* Mg3AuIn in No. 12: r2SCAN meta-GGA principal EFG component V_zz at the In site 4.11 ×10²¹ V/m², EFG asymmetry parameter η at the In site 0.64, abs(C_Q) for In 76.8 MHz, max. NQR freq. (In) 12.4 MHz
* LiTlBr4 in I-4: r2SCAN+rVV10 principal EFG component V_zz at the Br site 43.5 ×10²¹ V/m², EFG asymmetry parameter η at the Br site 0.24, abs(C_Q) for Br 325 MHz, max. NQR freq. (Br) 164 MHz
* Mg2CoRuP2 in No. 72: r2SCAN meta-GGA principal EFG component V_zz at the P site -3.11 ×10²¹ V/m², EFG asymmetry parameter η at the P site 0.09
* Na2Yb(CO3)2F in No. 15: r2SCAN meta-GGA principal EFG component V_zz at the F site -3.62 ×10²¹ V/m², EFG asymmetry parameter η at the F site 0.28
* YAg2Ga in P63/mmc: r2SCAN meta-GGA principal EFG component V_zz at the Y site -0.84 ×10²¹ V/m², EFG asymmetry parameter η at the Y site 0.00, principal EFG component V_zz at the Ag site -0.31 ×10²¹ V/m², EFG asymmetry parameter η at the Ag site 0.00, principal EFG component V_zz at the Ga site 7.77 ×10²¹ V/m², EFG asymmetry parameter η at the Ga site 0.00
* K3Pr2YS6 in No. 12: r2SCAN+rVV10 principal EFG component V_zz at the Y site 1.23 ×10²¹ V/m², EFG asymmetry parameter η at the Y site 0.03
* Pd13P2 in P-1: r2SCAN meta-GGA principal EFG component V_zz at the P site -2.62 ×10²¹ V/m², EFG asymmetry parameter η at the P site 0.76
* Ba2CuGeSi2 in No. 69: r2SCAN meta-GGA principal EFG component V_zz at the Cu site 6.97 ×10²¹ V/m², EFG asymmetry parameter η at the Cu site 0.30, abs(C_Q) for Cu 37.1 MHz, max. NQR freq. (Cu) 18.8 MHz, principal EFG component V_zz at the Ge site 5.64 ×10²¹ V/m², EFG asymmetry parameter η at the Ge site 0.24
* C14H12Cl2CuN4S2 in No. 4: r2SCAN+rVV10 principal EFG component V_zz at the Cu site -3.89 ×10²¹ V/m², EFG asymmetry parameter η at the Cu site 0.75, abs(C_Q) for Cu 20.7 MHz, max. NQR freq. (Cu) 11.3 MHz
* RhPtSb6 in No. 12: r2SCAN+rVV10 principal EFG component V_zz at the Rh site -2.16 ×10²¹ V/m², EFG asymmetry parameter η at the Rh site 0.28
* La2ZnSe in No. 63: r2SCAN+rVV10 principal EFG component V_zz at the Zn site 4.86 ×10²¹ V/m², EFG asymmetry parameter η at the Zn site 0.58, abs(C_Q) for Zn 14.3 MHz, max. NQR freq. (Zn) 4.07 MHz, principal EFG component V_zz at the Se site 1.38 ×10²¹ V/m², EFG asymmetry parameter η at the Se site 0.85
* BaMgZnGa in No. 160: r2SCAN meta-GGA principal EFG component V_zz at the Ga site 2.25 ×10²¹ V/m², EFG asymmetry parameter η at the Ga site 0.00, abs(C_Q) for Ga 9.31 MHz, max. NQR freq. (Ga) 4.66 MHz
* K3Ca2PtO6 in No. 12: r2SCAN meta-GGA principal EFG component V_zz at the Ca site 3.53 ×10²¹ V/m², EFG asymmetry parameter η at the Ca site 0.11, abs(C_Q) for Ca 3.48 MHz, max. NQR freq. (Ca) 0.745 MHz
* NaTl2PuI6 in No. 146: r2SCAN+U principal EFG component V_zz at the Na site 0.081 ×10²¹ V/m², EFG asymmetry parameter η at the Na site 0.48, abs(C_Q) for Na 0.203 MHz, max. NQR freq. (Na) 0.105 MHz
* rhombohedral AgBiSe2 in R-3m: r2SCAN meta-GGA principal EFG component V_zz at the Se site 0.22 ×10²¹ V/m², EFG asymmetry parameter η at the Se site 0.00
* antiperovskite Co3InN: r2SCAN meta-GGA principal EFG component V_zz at the Co site 4.97 ×10²¹ V/m², EFG asymmetry parameter η at the Co site 0.00, abs(C_Q) for Co 50.5 MHz, max. NQR freq. (Co) 10.8 MHz, principal EFG component V_zz at the In site 0.00 ×10²¹ V/m², principal EFG component V_zz at the N site 0.00 ×10²¹ V/m²